formula & case & functional & remark & E$_{ads}$ of the molecule (negative = bound) [eV] \\
\hline
amorphous Si3N4 with 4.3 NH2 and 4.3 NH per nm², carrying the product of N-H* + MoO2Br2 → N-MoO2Br* + HBr & H2 adsorbed, 1.16 nm² cell & HSE06-D3(BJ)//r2SCAN+rVV10 & not checked against measurements; one patch of a glass that a learned potential made; the precursor's own reaction is doubtful; the slab has a lower form & -0.13 \\
amorphous SiO2 with 4.1 OH per nm² & tricarbonyl(trimethylenemethane)ruthenium adsorbed on a full inhibitor layer of acetic acid (bound by AcOH + OH* → C2H3O2* + H2O; 3.4 per nm²), 1.45 nm² cell & HSE06-D3(BJ)//r2SCAN+rVV10 & not checked against measurements; one patch of a glass that a learned potential made; the slab has a lower form & -0.64 \\
W (110), bare & bis(ethylcyclopentadienyl)ruthenium adsorbed on a full inhibitor layer of butanethiol (bound by BuSH → C4H9* + S* + ½ H2; 2.7 per nm²), less one molecule per cell,, slab cell with a surface area of 1.48 nm² & optB88-vdW//r2SCAN+rVV10 & not checked against measurements & -1.63 \\
bare Ru(0001) & TiCl4 adsorbed on a full inhibitor layer of bis(dimethylamino)dimethylsilane (bound by SiMe2(NMe2)2 → SiC6H17N2* + ½ H2; 1.9 per nm²), 1.57 nm² cell & rev-vdW-DF2//r2SCAN+rVV10 & not checked against measurements; it binds more strongly between the inhibitors; the adsorbed precursor is ionized, so this holds only at about one per cell & -0.79 \\